{"compound": "amorphous InGaZnO4", "system": "H atom (neighbours In at 1.86 Å (which has 5 O), In at 1.88 Å (4 O); nearest O at 2.63 and 2.63 Å) at an O vacancy holding one H (charge +1; as H on metal; the missing O was bonded to 2 In and 1 Zn; nearest metals In at 2.1 Å, In at 2.1 Å, Zn at 2.3 Å, Ga at 2.9 Å and Zn at 3.1 Å)", "method": "LAK on r²SCAN geometries", "remark": "such values missed their lab check, which had only other elements; a learned potential made the glass; the structure isn't a minimum in HSE06", "²H C_Q [MHz]": 0.071, "asymmetry η_Q of the quadrupole coupling tensor": 0.14}
{"compound": "amorphous In-Ga oxide (In:Ga = 1:1)", "system": "H atom (of a hydroxyl; nearest O at 0.969 and 2.47 Å; its O has Ga at 1.92 Å (which has 5 O), In at 2.21 Å (6 O), In at 2.52 Å (6 O)) at interstitial H (charge +1; as a hydroxyl; nearest metals Ga at 2.4 Å, In at 2.6 Å, Ga at 2.9 Å, In at 3.0 Å and In at 3.2 Å)", "method": "LAK on r²SCAN geometries", "remark": "such values missed their lab check, which had only other elements; a learned potential made the glass", "²H C_Q [MHz]": 0.290, "asymmetry η_Q of the quadrupole coupling tensor": 0.05}
{"compound": "amorphous In-Zn oxide (In:Zn = 1:3)", "system": "H atom (of a hydroxyl; nearest O at 0.974 and 2.11 Å; its O has Zn at 2.08 Å (which has 4 O), Zn at 2.09 Å (4 O), In at 2.32 Å (5 O)) at an O vacancy holding two H (charge +2; as one H on metal and a hydroxyl; the missing O was bonded to 3 In and 1 Zn; nearest metals Zn at 2.1 Å, In at 2.1 Å, In at 2.2 Å, In at 2.7 Å and Zn at 2.8 Å)", "method": "r2SCAN", "remark": "such values missed their lab check, which had only other elements; a learned potential made the glass", "²H C_Q [MHz]": 0.267, "asymmetry η_Q of the quadrupole coupling tensor": 0.05}
{"compound": "amorphous InGaZnO_x (In/Ga/Zn molar ratio 4/2/3)", "system": "H atom (of a hydroxyl; nearest O at 1.003 and 1.64 Å; its O has In at 2.11 Å (which has 6 O), Zn at 2.17 Å (5 O), In at 2.27 Å (6 O)) at interstitial H (charge -1; as a hydroxyl; nearest metals In at 2.6 Å, In at 2.8 Å, Zn at 2.8 Å, In at 2.9 Å and Zn at 3.0 Å)", "method": "LAK on r²SCAN geometries", "remark": "such values missed their lab check, which had only other elements; a learned potential made the glass; it may ionize in a larger cell; metals trap two of the electrons, and in HSE06 such forms are almost never as stable as charge +1", "²H C_Q [MHz]": 0.187, "asymmetry η_Q of the quadrupole coupling tensor": 0.04}
{"compound": "amorphous In-Ga-Zn oxide (In:Ga:Zn = 4:1:1)", "system": "H atom (of a hydroxyl; nearest O at 0.984 and 1.95 Å; its O has In at 2.12 Å (which has 6 O), In at 2.20 Å (6 O), In at 2.38 Å (6 O)) at interstitial H (charge +1; as a hydroxyl; nearest metals In at 2.7 Å, In at 2.7 Å, In at 2.8 Å, In at 3.0 Å and In at 3.1 Å)", "method": "HSE06 on r²SCAN geometries", "remark": "such values missed their lab check, which had only other elements; a learned potential made the glass; the structure isn't a minimum in HSE06; includes a lasting rearrangement of the glass", "²H C_Q [MHz]": 0.237, "asymmetry η_Q of the quadrupole coupling tensor": 0.03}
{"compound": "amorphous indium gallium oxide with an atomic In:Ga ratio of 1:5", "system": "H atom (of a hydroxyl; nearest O at 0.967 and 2.27 Å; its O has Ga at 1.89 Å (which has 4 O), Ga at 2.00 Å (5 O)) at interstitial H (charge +1; as a hydroxyl; nearest metals Ga at 2.5 Å, Ga at 2.5 Å, Ga at 2.7 Å, Ga at 2.8 Å and Ga at 3.1 Å)", "method": "r2SCAN", "remark": "such values missed their lab check, which had only other elements; a learned potential made the glass", "²H C_Q [MHz]": 0.291, "asymmetry η_Q of the quadrupole coupling tensor": 0.07}
{"compound": "amorphous InGaZnO_x (In/Ga/Zn molar ratio 1/3/6)", "system": "H atom (neighbours Zn at 1.63 Å (which has 4 O), Zn at 1.71 Å (4 O); nearest O at 2.42 and 2.54 Å) at interstitial H (charge -1; as H on metal; nearest metals Zn at 1.6 Å, Zn at 1.7 Å, Ga at 2.3 Å, Zn at 2.8 Å and In at 3.1 Å)", "method": "HSE06 on r²SCAN geometries", "remark": "such values missed their lab check, which had only other elements; a learned potential made the glass; usually not the lowest form at this charge", "²H C_Q [MHz]": 0.073, "asymmetry η_Q of the quadrupole coupling tensor": 0.14}
{"compound": "amorphous In-Ga-Zn oxide (In:Ga:Zn = 3:1:1)", "system": "H atom (of a hydroxyl; nearest O at 0.979 and 1.87 Å; its O has In at 2.12 Å (which has 5 O), In at 2.31 Å (6 O)) at interstitial H (charge +1; as a hydroxyl; nearest metals In at 2.5 Å, Ga at 2.6 Å, In at 2.7 Å, In at 2.7 Å and In at 2.8 Å)", "method": "r2SCAN", "remark": "such values missed their lab check, which had only other elements; a learned potential made the glass", "²H C_Q [MHz]": 0.249, "asymmetry η_Q of the quadrupole coupling tensor": 0.04}
{"compound": "amorphous InGaZnO_x (In/Ga/Zn molar ratio 2/3/1)", "system": "H atom (neighbours Ga at 1.61 Å (which has 3 O), Ga at 1.87 Å (4 O); nearest O at 2.37 and 2.42 Å) at an O vacancy holding one H (charge +1; as H on metal; the missing O was bonded to 1 In, 2 Ga and 1 Zn; nearest metals Ga at 2.0 Å, Ga at 2.2 Å, Zn at 2.2 Å, In at 2.6 Å and Ga at 2.9 Å)", "method": "LAK on r²SCAN geometries", "remark": "such values missed their lab check, which had only other elements; a learned potential made the glass; includes a lasting rearrangement of the glass", "²H C_Q [MHz]": 0.075, "asymmetry η_Q of the quadrupole coupling tensor": 0.28}
{"compound": "amorphous InGaZnO_x (In/Ga/Zn molar ratio 1/1/4)", "system": "H atom (neighbours Zn at 1.65 Å (which has 3 O), Zn at 1.76 Å (3 O); nearest O at 2.75 and 2.88 Å) at an O vacancy holding two H (charge 0; as two H on metals; the missing O was bonded to 4 Zn; nearest metals Zn at 1.9 Å, Zn at 2.0 Å, Zn at 2.1 Å, Zn at 2.1 Å and Zn at 3.7 Å)", "method": "LAK on r²SCAN geometries", "remark": "such values missed their lab check, which had only other elements; a learned potential made the glass; includes a lasting rearrangement of the glass", "²H C_Q [MHz]": 0.072, "asymmetry η_Q of the quadrupole coupling tensor": 0.18}
{"compound": "amorphous Ga-Zn oxide (Ga:Zn = 5:1)", "system": "H atom (of a hydroxyl; nearest O at 0.970 and 2.28 Å; its O has Ga at 2.08 Å (which has 5 O), Ga at 2.10 Å (5 O), Ga at 2.14 Å (5 O)) at interstitial H (charge +1; as a hydroxyl; nearest metals Ga at 2.5 Å, Ga at 2.5 Å, Zn at 2.5 Å, Zn at 2.5 Å and Ga at 2.6 Å)", "method": "HSE06 on r²SCAN geometries", "remark": "such values missed their lab check, which had only other elements; a learned potential made the glass; includes a lasting rearrangement of the glass", "²H C_Q [MHz]": 0.285, "asymmetry η_Q of the quadrupole coupling tensor": 0.04}
{"compound": "amorphous InGaZnO_x (In/Ga/Zn molar ratio 1/3/2)", "system": "H atom (neighbours Zn at 1.69 Å (which has 3 O), In at 2.03 Å (5 O); nearest O at 2.42 and 2.56 Å) at an O vacancy holding two H (charge 0; as two H on metals; the missing O was bonded to 1 In, 1 Ga and 2 Zn; nearest metals Zn at 1.7 Å, Ga at 1.9 Å, Zn at 2.3 Å, In at 2.4 Å and Zn at 3.5 Å)", "method": "r2SCAN", "remark": "such values missed their lab check, which had only other elements; a learned potential made the glass", "²H C_Q [MHz]": 0.056, "asymmetry η_Q of the quadrupole coupling tensor": 0.02}
{"compound": "amorphous In2O3", "system": "H atom (neighbours In at 1.93 Å (which has 5 O), In at 2.03 Å (6 O); nearest O at 2.53 and 2.59 Å) at interstitial H (charge -1; as H on metal; nearest metals In at 1.9 Å, In at 2.0 Å, In at 2.9 Å, In at 3.0 Å and In at 3.2 Å)", "method": "r2SCAN", "remark": "such values missed their lab check, which had only other elements; a learned potential made the glass; usually not the lowest form at this charge; the sign means little, as η is near 1", "²H C_Q [MHz]": -0.025, "asymmetry η_Q of the quadrupole coupling tensor": 0.90}
{"compound": "amorphous InGaZnO_x (In/Ga/Zn molar ratio 3/1/2)", "system": "H atom (of a hydroxyl; nearest O at 0.981 and 1.80 Å; its O has In at 2.12 Å (which has 5 O), In at 2.14 Å (5 O)) at interstitial H (charge +1; as a hydroxyl; nearest metals In at 2.6 Å, In at 2.7 Å, In at 2.7 Å, Zn at 2.9 Å and Ga at 3.0 Å)", "method": "HSE06 on r²SCAN geometries", "remark": "such values missed their lab check, which had only other elements; a learned potential made the glass; the structure isn't a minimum in HSE06", "²H C_Q [MHz]": 0.242, "asymmetry η_Q of the quadrupole coupling tensor": 0.08}
{"compound": "amorphous InGaZnO_x (In/Ga/Zn molar ratio 5/1/6)", "system": "H atom (neighbours Ga at 1.62 Å (which has 3 O), Zn at 1.88 Å (3 O); nearest O at 2.71 and 2.88 Å) at an O vacancy holding one H (charge -1; as H on metal; the missing O was bonded to 1 In, 1 Ga and 1 Zn; nearest metals Ga at 1.8 Å, Zn at 2.1 Å, In at 2.7 Å, In at 3.0 Å and Zn at 3.0 Å)", "method": "r2SCAN", "remark": "such values missed their lab check, which had only other elements; a learned potential made the glass; it may ionize in a larger cell; metals trap two of the electrons, and in HSE06 such forms are almost never as stable as charge +1; includes a lasting rearrangement of the glass", "²H C_Q [MHz]": 0.067, "asymmetry η_Q of the quadrupole coupling tensor": 0.28}
{"compound": "amorphous indium zinc oxide with an atomic In:Zn ratio of 1:1", "system": "H atom (neighbours In at 1.80 Å (which has 4 O), In at 2.10 Å (5 O); nearest O at 2.54 and 2.78 Å) at an O vacancy holding two H (charge 0; as two H on metals; the missing O was bonded to 2 In and 1 Zn; nearest metals Zn at 1.9 Å, In at 2.0 Å, In at 2.1 Å, In at 3.1 Å and In at 3.4 Å)", "method": "r2SCAN", "remark": "such values missed their lab check, which had only other elements; a learned potential made the glass; includes a lasting rearrangement of the glass", "²H C_Q [MHz]": 0.063, "asymmetry η_Q of the quadrupole coupling tensor": 0.08}